Relaxed structures from a DFT study of interstitial Li at the As core of the perfect 60° dislocation in GaAs (F-43m)

They can include metastable forms and reference structures, such as a clean host or a free molecule. Learned potentials proposed many of the starting structures, and made any amorphous part.

The defect in the dipole's cell (As288Ga288Li, charge +1), relaxed in r2SCAN:
577
Lattice="18.9511 -19.7375 -0.8986 22.6495 19.7375 0.508 0 0 16.0337" pbc="T T T"
As 24.824 -0.433 -0.23
As 23.017 -3.709 0.012
Ga 18.343 -2.881 -0.003
Ga 25.323 -2.87 0.014
Ga 23.182 -6.172 0.141
As 16.106 -3.756 0.084
As 20.643 -16.858 0.212
Ga 23.02 -16.021 0.209
As 23.187 -13.556 0.238
As 25.606 -10.275 0.231
Ga 20.927 -9.452 0.224
As 20.875 -6.991 0.164
As 27.958 -6.919 0.207
Ga 16.271 -6.198 0.225
As 30.338 -3.434 0.189
Ga 16.123 -16.034 0.27
As 16.276 -13.58 0.329
Ga 25.549 -12.764 0.253
Ga 18.579 -12.739 0.268
As 18.624 -10.284 0.269
Ga 27.95 -9.436 0.271
Ga 30.3 -5.99 0.272
As 11.158 -0.677 0.283
Ga 14.07 -9.482 0.388
As 14.014 -7.058 0.392
Ga 11.647 -3.056 0.422
As 11.786 -10.29 0.513
Ga 32.878 -2.737 0.495
Ga 9.473 -6.386 0.619
As 7.159 -7.053 0.726
As 9.467 -3.999 0.731
As 40.425 -0.435 0.666
As 33.503 -0.316 0.739
Ga 35.913 0.446 0.695
As 36.462 2.869 0.84
Ga 5.16 -2.871 0.874
Ga 32.14 3.97 1.01
Ga 34.446 7.042 0.963
As 5.667 -0.443 1.08
Ga 8.063 0.302 1.059
Ga 1.193 0.445 1.051
As 8.82 2.734 1.147
As 29.904 3.111 1.145
As 32.133 6.358 1.062
Ga 11.413 3.566 1.235
Ga 27.564 7.073 1.241
Ga 29.814 10.275 1.165
As 11.318 6.062 1.25
Ga 13.675 6.942 1.325
As 13.662 9.456 1.275
As 27.522 9.493 1.258
Ga 16.009 10.278 1.349
Ga 25.329 13.584 1.341
Ga 25.448 3.742 1.412
As 18.409 6.154 1.407
As 25.315 6.187 1.353
Ga 20.717 6.983 1.403
As 20.671 9.444 1.377
Ga 22.975 10.28 1.352
As 23.026 12.736 1.381
As 16.066 12.764 1.355
Ga 18.426 13.559 1.398
As 25.495 16.038 1.421
As 14.447 -0.543 1.549
As 16.264 2.833 1.451
As 23.213 2.86 1.503
Ga 18.568 3.69 1.49
As 18.621 16.023 1.46
Ga 20.995 16.865 1.468
As 21.366 -0.441 1.749
Ga 16.686 0.384 1.663
Ga 23.623 0.422 1.731
As 28.275 -0.358 1.772
As 19.523 -3.717 2.025
Ga 21.799 -2.882 1.986
As 26.605 -3.656 2.063
Ga 14.946 -2.935 2.069
Ga 28.95 -2.77 2.121
Ga 30.27 0.903 2.064
Ga 19.535 -16.02 2.225
Ga 22.036 -12.732 2.243
As 22.092 -10.267 2.23
Ga 24.422 -9.452 2.226
As 17.423 -7.014 2.229
As 24.39 -6.977 2.162
Ga 19.701 -6.172 2.16
Ga 26.716 -6.136 2.186
Li 10.767 0.933 2.218
As 17.201 -16.881 2.261
As 19.709 -13.562 2.265
Ga 15.182 -12.729 2.348
As 29.117 -10.311 2.296
Ga 17.484 -9.461 2.278
As 31.477 -6.885 2.308
As 15.2 -10.294 2.377
Ga 12.872 -6.274 2.415
As 12.761 -3.855 2.404
Ga 10.64 -9.526 2.54
Ga 33.855 -6.12 2.455
As 34.015 -3.636 2.506
As 10.614 -7.126 2.599
Ga 36.452 -2.861 2.571
As 36.969 -0.43 2.688
Ga 39.351 0.423 2.68
Ga 6.069 -6.218 2.755
Ga 8.454 -3.147 2.782
Ga 32.571 0.731 2.787
As 6.146 -3.783 2.857
Ga 35.464 3.789 2.864
As 35.541 6.212 2.945
As 33.173 3.086 2.982
As 8.988 -0.763 3.134
As 2.262 -0.413 3.051
Ga 4.632 0.446 3.094
As 5.198 2.868 3.111
Ga 7.642 3.621 3.147
Ga 30.998 7.114 3.09
As 30.965 9.516 3.147
Ga 28.763 3.904 3.167
As 7.756 6.112 3.163
As 28.719 6.311 3.228
As 12.67 2.706 3.311
Ga 10.127 6.903 3.25
As 24.113 9.455 3.349
Ga 12.489 10.323 3.261
Ga 26.394 10.302 3.279
As 26.422 12.738 3.329
As 26.599 2.913 3.422
Ga 15.021 3.637 3.414
As 14.88 6.12 3.356
As 21.885 6.16 3.413
Ga 17.213 6.967 3.399
Ga 24.164 7.006 3.362
As 17.18 9.443 3.362
Ga 19.511 10.264 3.381
As 19.571 12.729 3.399
Ga 21.9 13.564 3.396
Ga 24.428 16.889 3.443
Ga 13.223 0.192 3.498
As 19.77 2.858 3.52
Ga 22.045 3.705 3.492
As 22.095 16.022 3.462
As 17.902 -0.447 3.716
Ga 20.165 0.412 3.711
Ga 27.045 0.498 3.724
As 24.824 -0.433 3.779
As 23.018 -3.709 4.02
Ga 18.344 -2.882 4.008
Ga 25.323 -2.87 4.023
As 16.106 -3.754 4.095
As 20.642 -16.858 4.222
Ga 23.018 -16.021 4.221
As 23.186 -13.556 4.247
As 25.606 -10.274 4.24
Ga 20.927 -9.452 4.233
As 20.875 -6.991 4.173
As 27.958 -6.918 4.216
Ga 16.271 -6.198 4.233
Ga 23.182 -6.172 4.15
As 30.338 -3.434 4.197
Ga 16.123 -16.034 4.279
As 16.276 -13.58 4.338
Ga 25.548 -12.764 4.263
Ga 18.579 -12.74 4.277
As 18.624 -10.284 4.277
Ga 27.951 -9.435 4.282
Ga 30.3 -5.99 4.281
Ga 14.07 -9.483 4.397
As 14.014 -7.059 4.402
Ga 11.645 -3.041 4.424
As 11.13 -0.654 4.427
As 11.786 -10.29 4.521
Ga 32.878 -2.737 4.503
Ga 9.474 -6.382 4.632
As 7.16 -7.053 4.735
As 40.423 -0.435 4.675
As 33.502 -0.316 4.747
Ga 35.913 0.446 4.704
As 9.47 -3.995 4.757
As 36.462 2.869 4.848
Ga 5.163 -2.861 4.891
Ga 32.14 3.97 5.018
Ga 34.446 7.042 4.971
As 5.696 -0.44 5.092
Ga 8.108 0.342 5.116
Ga 1.191 0.445 5.062
As 32.133 6.358 5.07
As 8.817 2.747 5.153
As 29.904 3.111 5.153
Ga 27.564 7.074 5.25
Ga 29.814 10.276 5.174
Ga 11.354 3.463 5.283
As 11.315 6.008 5.263
Ga 13.654 6.928 5.338
As 13.659 9.447 5.284
As 27.523 9.494 5.267
Ga 25.448 3.742 5.421
As 18.409 6.154 5.417
As 25.316 6.187 5.362
Ga 20.716 6.984 5.412
As 20.671 9.444 5.386
Ga 16.005 10.273 5.358
Ga 22.975 10.28 5.36
As 23.026 12.737 5.39
As 16.064 12.761 5.363
Ga 18.425 13.557 5.406
Ga 25.33 13.586 5.351
As 25.499 16.039 5.431
As 16.257 2.838 5.473
As 23.213 2.86 5.512
Ga 18.564 3.691 5.498
As 18.621 16.022 5.468
Ga 20.994 16.865 5.476
As 14.461 -0.542 5.598
Ga 16.696 0.395 5.675
Ga 23.622 0.421 5.74
As 21.365 -0.441 5.758
As 28.275 -0.358 5.78
As 19.523 -3.717 6.034
Ga 21.799 -2.882 5.995
As 26.605 -3.656 6.071
Ga 14.938 -2.948 6.084
Ga 28.95 -2.77 6.129
Ga 30.27 0.903 6.072
Ga 19.534 -16.02 6.234
As 22.092 -10.267 6.239
Ga 24.422 -9.452 6.234
As 17.422 -7.013 6.238
As 24.389 -6.977 6.17
Ga 19.701 -6.172 6.169
Ga 26.716 -6.135 6.195
As 17.2 -16.881 6.27
As 19.709 -13.562 6.274
Ga 22.036 -12.731 6.253
As 29.118 -10.315 6.303
Ga 17.484 -9.46 6.287
As 31.477 -6.886 6.316
Ga 15.182 -12.729 6.356
As 15.2 -10.294 6.386
Ga 12.87 -6.27 6.423
As 12.749 -3.853 6.413
Ga 10.64 -9.526 6.549
Ga 33.855 -6.121 6.463
As 34.015 -3.636 6.514
As 10.614 -7.127 6.609
Ga 36.451 -2.861 6.579
As 36.969 -0.431 6.697
Ga 39.35 0.423 6.689
Ga 6.071 -6.213 6.764
Ga 8.454 -3.101 6.805
Ga 32.571 0.732 6.796
As 6.154 -3.78 6.866
Ga 35.464 3.79 6.873
As 33.173 3.087 6.991
As 35.541 6.212 6.954
As 9.038 -0.733 7.119
As 2.264 -0.414 7.059
Ga 4.637 0.44 7.096
As 5.2 2.866 7.119
Ga 30.997 7.114 7.098
Ga 7.643 3.626 7.156
Ga 28.763 3.904 7.175
As 7.757 6.115 7.172
As 28.719 6.311 7.237
Ga 10.135 6.896 7.247
As 30.965 9.516 7.156
As 12.668 2.714 7.319
Ga 12.488 10.322 7.268
Ga 26.394 10.303 7.287
As 26.424 12.74 7.337
As 26.6 2.913 7.431
Ga 14.992 3.644 7.434
As 14.881 6.127 7.364
As 21.885 6.16 7.421
Ga 17.211 6.97 7.407
Ga 24.164 7.007 7.37
As 17.181 9.446 7.371
As 24.113 9.455 7.357
Ga 19.511 10.265 7.39
As 19.572 12.73 7.407
Ga 21.9 13.564 7.404
Ga 13.138 0.248 7.463
As 19.768 2.859 7.529
Ga 22.043 3.705 7.5
As 22.095 16.023 7.47
Ga 24.428 16.889 7.451
As 17.901 -0.445 7.73
Ga 20.163 0.412 7.721
Ga 27.045 0.498 7.732
As 24.824 -0.433 7.787
As 23.017 -3.709 8.029
Ga 18.34 -2.88 8.015
Ga 25.323 -2.869 8.031
As 16.104 -3.755 8.108
As 20.643 -16.858 8.23
Ga 23.02 -16.022 8.227
As 25.606 -10.273 8.249
Ga 20.927 -9.452 8.241
As 20.875 -6.991 8.181
As 27.958 -6.919 8.223
Ga 16.269 -6.197 8.243
Ga 23.182 -6.172 8.159
As 30.338 -3.434 8.205
Ga 16.123 -16.034 8.288
As 16.276 -13.58 8.346
As 23.187 -13.556 8.255
Ga 25.549 -12.763 8.271
Ga 18.579 -12.739 8.285
As 18.624 -10.284 8.286
Ga 27.952 -9.436 8.288
Ga 30.3 -5.99 8.289
Ga 14.069 -9.481 8.405
As 14.012 -7.057 8.409
Ga 11.642 -3.019 8.439
As 11.131 -0.645 8.412
As 11.786 -10.29 8.53
Ga 32.878 -2.737 8.512
Ga 9.473 -6.376 8.64
As 7.161 -7.052 8.743
As 40.424 -0.435 8.683
Ga 35.913 0.446 8.712
As 9.471 -3.992 8.762
As 33.502 -0.316 8.756
Ga 5.164 -2.859 8.896
As 36.462 2.869 8.857
Ga 32.14 3.97 9.026
Ga 34.446 7.042 8.979
As 5.703 -0.441 9.095
Ga 8.122 0.335 9.095
Ga 1.192 0.444 9.069
As 32.133 6.358 9.079
As 8.82 2.744 9.158
As 29.904 3.111 9.162
Ga 29.814 10.277 9.182
Ga 11.352 3.46 9.283
As 11.315 6.007 9.268
Ga 13.653 6.929 9.344
Ga 27.564 7.074 9.258
As 13.658 9.448 9.292
As 27.523 9.494 9.275
Ga 25.448 3.743 9.429
As 18.408 6.155 9.424
As 25.315 6.187 9.37
Ga 20.715 6.984 9.42
As 20.671 9.444 9.394
Ga 16.004 10.274 9.366
Ga 22.975 10.281 9.369
As 23.027 12.737 9.398
As 16.064 12.761 9.371
Ga 18.425 13.558 9.415
Ga 25.33 13.587 9.358
As 25.5 16.04 9.438
As 16.256 2.839 9.477
As 23.213 2.86 9.52
Ga 18.56 3.69 9.507
As 18.621 16.022 9.476
Ga 20.994 16.865 9.485
As 14.445 -0.54 9.57
Ga 16.677 0.392 9.685
Ga 23.622 0.422 9.748
As 21.366 -0.44 9.765
As 28.275 -0.358 9.789
As 19.521 -3.716 10.042
Ga 21.797 -2.881 10.003
As 26.605 -3.656 10.079
Ga 14.932 -2.929 10.091
Ga 28.95 -2.77 10.137
Ga 30.27 0.903 10.081
Ga 19.536 -16.02 10.242
As 22.093 -10.267 10.248
Ga 24.422 -9.454 10.243
As 17.422 -7.013 10.247
As 24.39 -6.978 10.179
Ga 19.7 -6.171 10.177
Ga 26.716 -6.135 10.202
As 17.201 -16.881 10.279
As 19.709 -13.562 10.282
Ga 22.037 -12.732 10.26
As 29.118 -10.314 10.31
Ga 17.483 -9.459 10.295
As 31.477 -6.885 10.324
Ga 15.181 -12.728 10.365
As 15.2 -10.293 10.394
Ga 12.87 -6.267 10.431
As 12.751 -3.853 10.418
Ga 33.855 -6.12 10.471
As 34.015 -3.636 10.523
Ga 10.639 -9.525 10.557
As 10.614 -7.126 10.616
Ga 36.452 -2.861 10.587
As 36.969 -0.43 10.705
Ga 39.35 0.423 10.696
Ga 6.072 -6.212 10.771
Ga 8.456 -3.1 10.806
Ga 32.571 0.732 10.804
As 6.156 -3.779 10.872
Ga 35.464 3.79 10.881
As 33.173 3.087 10.999
As 35.541 6.212 10.962
As 9.046 -0.732 11.111
As 2.266 -0.414 11.066
Ga 4.641 0.438 11.095
As 5.202 2.864 11.126
Ga 30.997 7.114 11.106
Ga 7.645 3.625 11.152
Ga 28.763 3.904 11.184
As 7.758 6.114 11.179
As 28.719 6.311 11.245
Ga 10.136 6.897 11.248
As 30.965 9.516 11.164
As 12.67 2.711 11.32
Ga 12.488 10.324 11.274
Ga 26.394 10.304 11.296
As 26.424 12.74 11.345
Ga 13.139 0.241 11.447
As 26.599 2.913 11.439
Ga 14.992 3.643 11.437
As 14.881 6.127 11.37
As 21.885 6.161 11.429
Ga 17.211 6.97 11.414
Ga 24.164 7.007 11.378
As 17.182 9.446 11.379
As 24.114 9.456 11.365
Ga 19.511 10.265 11.398
As 19.572 12.73 11.416
Ga 21.901 13.564 11.412
As 19.77 2.859 11.535
Ga 22.045 3.705 11.508
As 22.095 16.023 11.478
Ga 24.429 16.889 11.458
As 17.903 -0.444 11.733
Ga 20.164 0.413 11.728
Ga 27.045 0.498 11.74
As 24.824 -0.433 11.796
As 23.017 -3.709 12.037
Ga 18.339 -2.879 12.024
Ga 25.323 -2.869 12.039
As 16.102 -3.751 12.113
As 20.645 -16.859 12.238
Ga 23.022 -16.022 12.233
Ga 20.927 -9.452 12.249
As 20.875 -6.991 12.189
As 27.958 -6.918 12.231
Ga 23.182 -6.172 12.167
As 30.338 -3.434 12.214
Ga 16.123 -16.034 12.296
As 23.188 -13.557 12.264
Ga 25.55 -12.768 12.278
Ga 18.579 -12.739 12.293
As 18.624 -10.284 12.294
As 25.607 -10.277 12.258
Ga 27.951 -9.434 12.293
Ga 16.269 -6.194 12.251
Ga 30.3 -5.989 12.297
As 16.276 -13.58 12.354
Ga 14.069 -9.481 12.414
As 14.013 -7.057 12.417
Ga 11.644 -3.017 12.44
As 11.132 -0.643 12.414
As 11.786 -10.29 12.538
Ga 32.878 -2.737 12.52
Ga 9.473 -6.377 12.646
As 40.424 -0.435 12.691
Ga 35.913 0.446 12.721
As 7.161 -7.052 12.751
As 9.474 -3.992 12.764
As 33.502 -0.316 12.764
Ga 5.163 -2.861 12.899
As 36.462 2.869 12.865
Ga 32.14 3.97 13.035
Ga 34.446 7.042 12.988
As 5.703 -0.443 13.1
Ga 8.121 0.334 13.08
Ga 1.192 0.444 13.074
As 32.133 6.358 13.087
As 8.825 2.741 13.156
As 29.904 3.111 13.17
Ga 29.814 10.277 13.19
Ga 11.354 3.463 13.276
As 11.317 6.009 13.272
Ga 13.656 6.932 13.348
Ga 27.564 7.074 13.266
As 13.659 9.45 13.299
As 27.523 9.494 13.284
Ga 25.448 3.743 13.437
As 18.41 6.155 13.431
As 25.315 6.187 13.379
Ga 20.717 6.984 13.428
As 20.671 9.445 13.402
Ga 16.006 10.275 13.374
Ga 22.975 10.281 13.377
As 23.027 12.737 13.406
As 16.065 12.762 13.38
Ga 18.425 13.558 13.423
Ga 25.33 13.586 13.366
As 25.499 16.039 13.446
As 16.261 2.838 13.48
As 23.213 2.86 13.528
Ga 18.564 3.691 13.513
As 18.621 16.022 13.485
Ga 20.994 16.865 13.492
As 14.456 -0.54 13.564
Ga 16.686 0.391 13.688
As 21.366 -0.441 13.773
As 28.275 -0.358 13.797
Ga 23.623 0.422 13.756
As 19.523 -3.717 14.049
Ga 21.798 -2.881 14.011
As 26.605 -3.656 14.088
Ga 14.937 -2.928 14.1
Ga 28.95 -2.77 14.146
Ga 30.27 0.903 14.089
Ga 19.535 -16.02 14.25
As 24.39 -6.977 14.187
Ga 19.7 -6.172 14.185
Ga 26.716 -6.136 14.211
As 17.201 -16.881 14.287
As 19.709 -13.562 14.29
Ga 22.037 -12.732 14.268
As 22.092 -10.267 14.256
As 29.117 -10.31 14.317
Ga 17.484 -9.46 14.303
Ga 24.422 -9.452 14.25
As 17.422 -7.013 14.254
As 31.477 -6.884 14.333
Ga 15.181 -12.729 14.373
As 15.2 -10.294 14.402
Ga 12.871 -6.269 14.439
As 12.752 -3.852 14.423
Ga 33.856 -6.12 14.479
As 34.015 -3.635 14.531
Ga 10.64 -9.527 14.565
As 10.615 -7.127 14.622
Ga 36.452 -2.861 14.596
As 36.97 -0.43 14.713
Ga 39.351 0.423 14.705
Ga 6.072 -6.214 14.779
Ga 8.456 -3.107 14.803
Ga 32.571 0.732 14.813
As 6.154 -3.78 14.878
Ga 35.464 3.789 14.889
As 33.173 3.086 15.008
As 35.541 6.212 14.971
As 9.021 -0.73 15.116
As 2.263 -0.415 15.073
Ga 4.633 0.441 15.092
As 5.203 2.864 15.136
Ga 7.65 3.613 15.146
Ga 30.997 7.114 15.115
Ga 28.763 3.903 15.192
As 7.759 6.106 15.191
Ga 10.13 6.905 15.241
As 30.965 9.515 15.172
As 12.682 2.729 15.32
As 28.719 6.31 15.253
Ga 12.489 10.324 15.281
Ga 26.394 10.303 15.304
Ga 13.18 0.265 15.441
As 26.599 2.913 15.448
Ga 15.011 3.651 15.439
As 14.886 6.132 15.376
As 21.885 6.16 15.437
Ga 17.217 6.973 15.422
Ga 24.164 7.007 15.387
As 17.183 9.448 15.387
As 24.113 9.455 15.373
Ga 19.513 10.266 15.406
As 19.572 12.731 15.424
As 26.424 12.74 15.354
Ga 21.901 13.564 15.42
As 19.771 2.858 15.543
Ga 22.045 3.705 15.517
As 22.094 16.023 15.486
Ga 24.428 16.888 15.465
As 17.904 -0.447 15.74
Ga 20.165 0.412 15.737
Ga 27.045 0.497 15.749
